With PBE+D3(BJ), we obtain for BiSbSeTe2 (space group P1) a lattice parameter along the a axis of 4.242 Å, a lattice parameter b of 7.323 Å and a lattice constant c of 10.23 Å.